[r2SCAN+rVV10 on rescaled rev-vdW-DF2 geometries] Pt(111) slab with a single Nb-for-Pt substitution at 4.6 Å depth (remark: the same calculation in rev-vdW-DF2 missed its lab check on pure metals): Nb-for-Pt substitution energy vs. solid niobium and platinum = -3.64 eV
[r2SCAN+rVV10] Sc-doped, O-deficient tetragonal HfO2 (P42/nmc) with Sc on 12.5% of cation sites and compensating vacancies on 3.12% of O sites, clamped to the polar phase's (001) plane at 0% biaxial strain, in its own lowest orientation, one quasi-random Hf28Sc4O62 cell (remark: the tetragonal cell is distorted, and is tetragonal only on average): effective coordination number of scandium = 5.6, average first-shell bond length of Sc = 2.111 Å, effective coordination number of hafnium = 6.6, average first-shell bond length of Hf = 2.131 Å, effective coordination number of oxygen = 3.4, average first-shell bond length of O = 2.131 Å
[RPBE on r2SCAN geometries] NbB2 in P6/mmm, #191, Ir-on-B substitution (remark: not checked against measurements): dissolution energy of Ir with elemental bulk Ir and B as reference states = 2.15 eV
[r2SCAN] a-InGaZnO4 model prepared by cooling at 3 K/ps, O atom (bonded to 1 In, 1 Ga and 1 Zn; 3.91 Å from the defect) at an O vacancy holding one H (charge -1; as H on metal; the missing O was bonded to 2 Ga and 2 Zn; nearest metals Ga at 1.6 Å, Zn at 1.7 Å, Zn at 2.0 Å, Ga at 2.5 Å and Zn at 3.4 Å) (remark: not checked against measurements; a learned potential made the glass; it may ionize in a larger cell; metals trap two of the electrons, and in HSE06 such forms are almost never as stable as charge +1; without the cell's charged background, about 0.2 eV higher per unit of positive charge; with the core hole its sign may differ): initial-state O 1s binding energy relative to the average for oxygen in the defect-free film = -0.39 eV, initial-state O 1s core-level binding energy shift relative to the same atom in the defect-free structure = -0.14 eV
[HSE06 on r2SCAN geometries] amorphous In-Ga oxide (In:Ga = 3:1), O atom (bonded to 4 In; 2.28 Å from the defect) at interstitial H (charge -1; as H on metal; nearest metals In at 1.7 Å, In at 2.0 Å, In at 3.0 Å, In at 3.3 Å and In at 3.4 Å) (remark: such values missed their lab check; a learned potential made the glass; usually not the lowest form at this charge): ¹⁷O quadrupole coupling C_Q (eQV_zz/h) = -2.10 MHz
[r2SCAN+rVV10] polar orthorhombic (Pca21) ZrO2 with Lu on 6.25% of the cation sites and compensating vacancies on 1.56% of the O sites, (001) film at -2% biaxial strain, one quasi-random Zr30Lu2O63 cell, uniform polarization reversal with oxygen crossing the cation planes, through Pbcm (remark: not checked against measurements): polarization reversal barrier = 122.0 meV per formula unit, end-point energy difference of the switching path (final minus initial) at fixed dopant arrangement = 1.5 meV per formula unit, ferroelectric polarization Ps along c, half of the total reversal 2P_s = 65.3 μC/cm²
[CCSD(T)//ωB97X-D3(BJ)] the gas-phase dissociative electron attachment e⁻ + PdCp(allyl) → Pd(allyl) + Cp⁻ (remark: not checked against measurements): thermochemical reaction threshold ΔE(0 K) = 1.71 eV
[rev-vdW-DF2] NH2NH on F-precovered Ir(211) (12.8 F/nm²), 1.09 nm² cell (remark: this method missed its lab check on clean surfaces): E_f (vs. NH3(g), H2(g)) = -0.48 eV, ΔE_ads relative to the clean surface (positive = weaker adsorption) = -0.54 eV
[HISS] Al vacancy near the Si3N4/Al0.25Ga0.75N interface, polar faces of Al0.25Ga0.75N, 3.9 Å into the Al0.25Ga0.75N from interface 2, the N face, (000-1), of Al0.25Ga0.75N against Si3N4, at a site bonded to 4 N (remark: one site in one model; a nearby site is lower; a lower state of another sort isn't counted; the defect moves or rebonds away from this site; not converged with the cell's size; the same calculation in HSE06 missed its lab check): thermodynamic charge-state transition energy (-2/-3) from the valence band top of Al0.25Ga0.75N = 2.92 eV
[PBEsol] polar orthorhombic (Pca21) Hf0.5Zr0.5O2 with La on 6.25% of the cation sites and Ta on 6.25% of the cation sites, (001) film at -2% biaxial strain, one quasi-random Hf14Zr14La2Ta2O64 cell, uniform polarization reversal with oxygen crossing the cation planes, through Pbcm (remark: the same calculation in r2SCAN+rVV10 missed its lab check; real films switch at far lower fields): intrinsic coercive field from max. dE/dP along the path, forward switching = 16.4 MV/cm, Ec,int from the path's maximum slope, backward direction = 15.2 MV/cm
[r2SCAN on r2SCAN+rVV10 geometries] amorphous SiOCN with 11% H (modelled as Si40O40N18C10H14), reaction Si-C + CH3OH → Si-OCH3 + H-C of one molecule with one Si-C bond, at one 1.91 Å bond picked for a low transition state, with the attacked Si bonded to 1 O and 3 C, and the leaving C to 4 Si at angles of 106°, 107° and 122° to the bond (remark: barely checked against measurements; the glass is a bond-switching model; probably about 0.2 eV too low, to judge by coupled cluster on molecules): energy of the transition state with respect to the separated reactants (free molecule and glass) = 1.47 eV, Ea (from the molecule's lowest state next to the bond) = 1.72 eV
[r2SCAN] anatase TiO2 (I41/amd) with Cl at 1.56% of the O positions and a dopant density of 9.1 × 10²⁰ /cm³, periodic array of neutral dopants, at the undoped r2SCAN lattice, site symmetry m (remark: the same calculation in HSE06 missed its lab check; another form is close in energy, and other methods may prefer it): SOC-induced change in the optical effective mass (undoped host, rigid-band approximation, same electron concentration) = 0.0 %
[r2SCAN on HSE06 geometries] 4H-SiC, complex of an As-on-Si substitution and a Mg-on-Si substitution, 4H polytype, charge +1, spin 1, on the hexagonal site of Si and the quasi-cubic site of Si, about Cs symmetry, nucleus: Si with 4 C at 1.85 to 1.88 Å, 1.85 Å from the atom with the most spin, mean of 2 alike: ∫(ρ↑ − ρ↓) dV over the atom's Voronoi cell = 0.002 electrons
[rev-vdW-DF2] splitting of an acac ligand from adsorbed Rh(acac)3, giving adsorbed Rh(acac)2 and co-adsorbed acac, on the rhodium (111) surface precovered with 5.7 CO per square nanometre, 1.57 nm² cell, acac: acetylacetonate (remark: this method missed its lab check on clean surfaces' barriers; the saddle has no imaginary mode on a rigid slab; DFT didn't follow the whole path): Ea from the adsorbed reactant = 1.42 eV
[HSE06 on r2SCAN geometries] In-Zn-O in the amorphous phase (In:Zn at. ratio 2:1), In atom (bonded to 5 O and 1 H; to 6 O without the defect; 2.31 Å from the defect) at an O vacancy holding two H (charge +2; as one H on metal and a hydroxyl; the missing O was bonded to 4 In; nearest metals In at 1.9 Å, In at 2.4 Å, In at 2.5 Å, In at 2.9 Å and Zn at 3.5 Å) (remark: such values missed their lab check, which had only other elements; a learned potential made the glass): ¹¹⁵In nuclear quadrupole coupling constant (C_Q) = 291 MHz
[r2SCAN] alpha-Ge, complex of substitutional S and H in an interstitial position, at the measured lattice, charge +1, C3v symmetry, local vibrational mode: the 3rd highest of 3, 2-fold degenerate (remark: the cell may be too small): harmonic isotope shift for ³²S → ³⁴S at the S atom of the defect = -4.4 cm-1